Computed values

formula  case  method  remark  result
β-Si3N4(0001) with 6.0 OH and 6.0 NH per nm², carrying the product of O-H* + Ru(cymene)(chd) → O-Ru(cymene)(chd·H)*  reaction Ru(cymene)(chd·H)* + H2 → RuH(cymene)* + chd·H2, 1.50 nm² cell  HSE06-D3(BJ)//r2SCAN+rVV10  not checked against measurements; the slab has a lower form  reaction energy (from the separated reactants to the adsorbed products) -0.54 eV; reaction energy (from the separated reactants to the separated products) -0.06 eV; reaction energy (from the separated reactants to the separated products, with the surface annealed) -0.16 eV; desorption energy of the gaseous product 0.48 eV
amorphous HfO2 with 6.7 OH per nm²  reaction [C8H17O3P]H* + HfCp(NMe2)3 → [C8H17O3P]Hf(C5H5)(NMe2)2* + HNMe2 (HfCp(NMe2)3 = (cyclopentadienyl)tris(dimethylamido)hafnium) at a full inhibitor layer of octylphosphonic acid (bound by OctPO3H2 + OH* → PC8H17O3* + H* + H2O; 5.0 per nm²), less one molecule per cell,, 1.19 nm² cell  ωB97M-V//r2SCAN+rVV10  not checked against measurements; from a constrained structure, not a true saddle; one patch of a glass that a learned potential made; the reference layer relaxed to a lower form  transition-state energy (relative to the separated reactants) 3.47 eV; activation barrier (from the adsorbed state) 4.34 eV
OH-terminated amorphous SiO₂ (4.1 OH nm⁻²)  reaction O-H* + CoCp(CO)2 → O-Co(CO)2* + CpH (CoCp(CO)2 = dicarbonyl(cyclopentadienyl)cobalt) at a full inhibitor layer of acetic acid (bound by AcOH + OH* → C2H3O2* + H2O; 3.4 per nm²), 1.45 nm² periodic slab model  ωB97M-V//r2SCAN+rVV10  not checked against measurements; one patch of a glass that a learned potential made; the slab has a lower form  reaction energy (from the separated reactants to the adsorbed products) 1.44 eV; reaction energy (from the separated reactants to the separated products) 1.29 eV
TiN(111) capped by 1 ML O in the next-layer N positions, with one in three O bearing H  reaction Ru(PhEt)(Et-chd) → C16H21Ru* + H* (by C-H scission; Ru(PhEt)(Et-chd) = (1-ethyl-1,4-cyclohexadiene)(ethylbenzene)ruthenium), 0.93 nm² periodic slab model  RPBE//r2SCAN+rVV10  not checked against measurements  reaction energy (from the separated reactants to the adsorbed products) 3.23 eV
Co(0001)-(1×1)-H with H in fcc sites  reaction Mo(CO)6 → Mo(CO)5* + CO*, 10 Pa gas pressure, 0.84 nm² cell  transition-state theory on r2SCAN+rVV10  this method missed its lab check on sticking probabilities; another reaction may be faster  Arrhenius activation energy of the reaction from the adsorbed state (250 °C) 1.16 eV; log10 of the prefactor of the reaction from the adsorbed state in s⁻¹ (250 °C) 12.0; log10 of the rate constant of the reaction from the adsorbed state in s⁻¹ (250 °C) 0.9; log10 of the reverse rate constant in s⁻¹ (250 °C) 4.0; log10 of the forward rate per site in s⁻¹, ignoring the reverse reaction (250 °C) -8.0
bare (110) face of molybdenum  reaction [C6H17N2Si]* + Mo(MeCp)(CO)2(NO) → [C6H17N2Si]Mo(MeCp)(CO)(NO)* + CO (Mo(MeCp)(CO)2(NO) = dicarbonyl(methylcyclopentadienyl)(nitrosyl)molybdenum) at a full inhibitor layer of bis(dimethylamino)dimethylsilane (bound by SiMe2(NMe2)2 → SiC6H17N2* + ½ H2; 2.0 per nm²), 10 Pa gas pressure, 1.54 nm² cell  transition-state theory on optB88-vdW//r2SCAN+rVV10  not checked against measurements; an unconfirmed saddle; with estimated vibrations  log10 of the rate constant of the reaction from the adsorbed state in s⁻¹ (250 °C) -11.0
bare (111) face of copper  dicarbonyl(cyclopentadienyl)cobalt adsorbed on a full inhibitor layer of acetylacetone (enol) (bound by Hacac → C5H7O2* + ½ H2; 2.7 per nm²), less one molecule per cell,, 1.48 nm² periodic slab model  transition-state theory on rev-vdW-DF2//r2SCAN+rVV10  not checked against measurements; the inhibitors move aside, over an unknown barrier; with estimated vibrations  Arrhenius activation energy of molecular desorption (250 °C) 0.86 eV; log10 of the rate constant of molecular desorption in s⁻¹ (150 °C) 7.4; log10 of the rate constant of molecular desorption in s⁻¹ (250 °C) 9.4; log10 of the rate constant of molecular desorption in s⁻¹ (350 °C) 10.7
bare (110) face of tungsten  reaction Hf(NMe2)4 → C8H23HfN4* + H* (by C-H scission; Hf(NMe2)4 = tetrakis(dimethylamido)hafnium) at a full inhibitor layer of imidazole (bound by imidazole → C3H3N2* + ½ H2; 6.1 per nm²), less one molecule per cell,, 1.48 nm² periodic slab model  optB88-vdW//r2SCAN+rVV10  not checked against measurements; a product has no bond to the surface, and might desorb; the inhibitors move aside, over an unknown barrier  reaction energy (from the separated reactants to the adsorbed products) -0.29 eV